Computed values

r2SCAN + spin-orbit coupling + Boltzmann transport with a constant mean free path gives AuGa (Pnma) (r2SCAN structure, axes b < a < c) (remark: the same calculation in r2SCAN missed its lab check; so anisotropic that a polycrystal's value can lie far from the mean) an ordinary RH (B ∥ a, B → 0, 295 K) of 0.626 ×10⁻¹⁰ m³/C, an ordinary RH (B ∥ b, B → 0, 295 K) of -1.35 ×10⁻¹⁰ m³/C, an ordinary part of the weak-field Hall coefficient at 295 K for H//c (RH < 0 if electron-like) of -0.327 ×10⁻¹⁰ m³/C and a low-field ordinary Hall constant at 295 K, averaged over field directions (positive if hole-like) of -0.352 ×10⁻¹⁰ m³/C.

r2SCAN+rVV10 on r2SCAN geometries predicts that an additional molybdenum atom in the amorphous GeSe2 matrix (εF = Eg/2, referenced to the VBM) (remark: not checked against measurements; a learned potential made the glass; no lower charge was tried; the guest binds to a flaw of the glass in some cells) has a thermodynamically stable charge state of 0.00 e.

r2SCAN-D4/SMD//B3LYP-D4 gives H3O⁺-mediated hydrolysis of the Si–C bond of the SiC or SiCO model cluster Si(OH)3-CH(SiH3)2 in water (3 extra explicit H2O, [etchant] = 1 M, dissociative mechanism) (remark: this method missed its lab check; probably too high, as the hydronium must stay beside the bond) a free energy of the pre-reaction complex with respect to the isolated reactants at 25 °C of 22.6 kJ/mol, a G_rel of the first TS (H transfer) at 25 °C, referenced to the free reactants of 161.4 kJ/mol, a Gibbs free energy of the first intermediate (bond intact) relative to the separated reactants at 25 °C of 144.6 kJ/mol, a Gibbs energy of the second transition state relative to the separated reactants (Si-C breaks, 25 °C) of 151.1 kJ/mol, a Gibbs energy of the second reaction intermediate referenced to the infinitely separated reactants (after bond scission, with no group in its place, 25 °C) of 109.5 kJ/mol and a G(product complex) − G(separated reactants) at 25 °C of -47.7 kJ/mol.

LDA on PBEsol geometries gives randomly placed B atoms on Si sites in NiSi (Pnma) (12.0 per 100 lattice sites, or 24% of the Si sites) (remark: a cell changed shape, which a film might not allow) a density of states at the Fermi level of 0.26 states/(eV atom).

PBEsol ΔSCF on r2SCAN geometries predicts that an O atom (bonded to 1 Al at 1.85 Å and 3 Zr at 2.27 to 2.29 Å; bonded to the added Al; 4.4 Å into the monoclinic ZrO2(010) from the electrode's outer plane) at Al on Zr's site (3.4 Å into the monoclinic ZrO2(010) from the electrode's outer plane) in a stack of monoclinic ZrO2(010) sandwiched between TiN(001) electrodes with an excess of 5.5 O atoms/nm² (remark: atoms' shifts narrowly missed their lab check; one small model of the interface; includes a wider rearrangement of the stack; atoms move off their sites; the shift's zero is unsure by a few tenths of an eV) has an O 1s CLS vs. the average BE 3–5.5 Å from the metal in defect-free m-ZrO2(010) of 0.40 eV, an initial-state contribution to the O 1s core-level shift relative to the average line 3 to 5.5 Å from the metal in defect-free monoclinic ZrO2(010) of 0.12 eV and a screening part of the O 1s XPS chemical shift, measured from the mean line position 3–5.5 Å away from the metal in (010)-oriented monoclinic ZrO2 with the defect absent of 0.28 eV.

RPBE//r2SCAN+rVV10 predicts that the removal of one surface atom as AlO(g) on O-covered Al(111) at a coverage of 7.3 O atoms/nm², starting from the clean surface (0.83 nm² slab cell) (remark: not checked against measurements; an upper bound) has a lowest removal energy found among the sites, with any ligands supplied by the surface of 5.51 eV.

harmonic free energies on rev-vdW-DF2 gives an adsorbed layer of oxygen atoms on ScSi(010) (Sc/Si-terminated, unit cell with c < a < b) (slab cell with a surface area of 1.16 nm²) (remark: not checked against measurements; rough, and ignores reactions; a lower bound, as no denser layer was counted) an equilibrium surface density of the adlayer, 200 °C, 10 Pa O2 of 16.3 per nm², an equilibrium surface density of the adlayer, 300 °C, 10 Pa O2 of 16.3 per nm² and an equilibrium surface density of the adlayer, 400 °C, 10 Pa O2 of 16.3 per nm².

r2SCAN+rVV10 gives a slab model of the antipolar orthorhombic Pbca HfO2 (211) surface (free-standing, 5 cation layers) (indexed using lattice parameters 10.0, 5.2 and 5.0 Å, applied biaxial strain of -1.5%, nothing adsorbed) (remark: not checked against measurements) a surface energy (mean of both faces, relative to the equally strained crystal) of 1.6 J m-2, a ΔE vs. unstrained bulk m-phase (P21/c) of 468.5 meV per cation, a relative energy of the identically strained bulk counterpart (unstrained monoclinic P21/c bulk taken as zero) of 45.7 meV per cation and an unsigned vacuum potential jump ΔV_vac between opposite faces of 0.00 eV.

B3LYP-D4/C-PCM with no outer waters gives the aqueous [WO2(C6H5O7)(OH)]²⁻ ion (distorted octahedral, singlet, ligand bound by 1 alcohol O and 2 carboxyl O, protonated at carboxyl O; ligand, in any protonation state: citrate) a highest harmonic frequency of 3779 cm⁻¹.

RPBE//rev-vdW-DF2 gives the reaction TiCpCl3* → Ti(cyclo[CCHCHCHCH])Cl3* + H* on Si-terminated C54-TiSi2(111) precovered with 7.3 CH3 per nm² (1.36 nm² cell) (remark: the surface itself rearranges; counts from the reactant's rearranged layer; the top may be too high, as its layer is in a higher form than the reactant's; may include a further rebuilding of the surface) a transition-state energy relative to the gas-phase reactant of 3.95 eV and a ΔETS relative to the clean surface (gas-phase reference for both) of 2.23 eV.

r²SCAN gives a Zn atom (bonded to 4 O; 2.97 Å from the defect) at interstitial H (charge -1; as a hydroxyl; nearest metals Ga at 2.3 Å, Zn at 2.5 Å, Zn at 2.8 Å, Zn at 2.9 Å and Zn at 3.0 Å) in amorphous Ga-Zn oxide (Ga:Zn = 1:1) (remark: such values missed their lab check; a learned potential made the glass; metals trap two of the electrons, and in HSE06 such forms are almost never as stable as charge +1; includes a lasting rearrangement of the glass) a nuclear quadrupole coupling constant C_Q of ⁶⁷Zn of 18.0 MHz and a quadrupolar asymmetry of 0.68.

PBE0-D3(BJ) gives the gas-phase reaction NbO(NEtMe)3 → NbO(NEtMe)2 + NEtMe (remark: not checked against measurements) a BDE_298 of 338.7 kJ/mol and a molar reaction entropy Δ_rS_m at 298 K and 1 bar of 215 J/(mol K).